- NbMoCN (P3m1): DFT (r2SCAN) volume 10.8 Å³/atom